With B3LYP-D4/C-PCM with no outer waters, we obtain for aqueous [Sc(C10H12N2O8)(H2O)]⁻ (distorted pentagonal bipyramidal, singlet, ligand bound by 2 amine N and 4 carboxyl O; ligand, in any protonation state: ethylenediaminetetraacetate) a Sc–O(carboxy) bond length, shortest of 2.083 Å, a longest bond distance between Sc and a carboxyl O of the ligand of 2.149 Å, a scandium–amine nitrogen bond length of 2.421 Å and a bond length R(Sc–OH₂) of 2.219 Å.